Simulation summary

PBEsol ΔSCF on HSE06 geometries gives a Zr atom (bonded to 6 O at 2.08 to 2.45 Å and 1 F at 2.16 Å; bonded to the added F; 1.8 Å into the orthorhombic Hf0.5Zr0.5O2 from the interface) at an O vacancy with added F (charge -1; 0.7 Å into the orthorhombic Hf0.5Zr0.5O2 from the interface) in a stack of interface model of orthorhombic Hf0.5Zr0.5O2(100) on a-SiO2 (remark: atoms' shifts narrowly missed their lab check; one small model of the interface; the alloy is an ordered stand-in) a Zr 3d binding energy shift with respect to the same atom without the defect of -1.49 eV, a Zr 3d binding-energy shift excluding final-state screening, vs. the same atom with no defect of -0.65 eV and a final-state term of ΔEB(Zr 3d) relative to the same atom in the defect-free model of -0.84 eV. PBEsol ΔSCF on r2SCAN geometries gives the chlorine-strontium pair (Cl_O–Sr_Zr) in m-ZrO2 (charge -1, on the O site with 3 Zr at 2.05 to 2.16 Å, atom: Zr with 6 O at 2.04 to 2.22 Å and 1 Cl at 2.48 Å, 2.5 Å from the defect) (remark: such values missed their lab check, which had only other elements) a Zr 3d core-electron binding energy shift (ΔCEBE) relative to the pristine lattice of -0.25 eV.